First-principles data

crystal	symmetry	theory	θD from the mean sound velocity [K]
BeZnB	F-43m	AM05	679.8
Au2CuSn	R3m	PBEsol	124.0
LuRhH6	R-3m	HSE06	418.9
SrAg2Te2	I4/mmm	PBEsol	169.6
NaScAg2Cl6	R3	PBEsol	178.9
Li2NbSbO6	R-3	PBEsol	664.0
HgMgS2	P3m1	PBEsol	209.2
KLaPbF6	P3	PBEsol	272.1
AgAlSiTe4	I-4	PBEsol	202.1
CdHfN2	I41/amd	PBEsol	419.0
ZrRuAu2	P4/mmm	PBEsol	308.6
Ca2VO3	Immm	HISS	686.2
MgSc2HfO6	R-3	r²SCAN	550.0
YCuZnAl	R3m	PBEsol	323.4
ScZrIr2	P4/mmm	HSE06	326.6
Li2AgBiI6	R3	PBEsol	121.5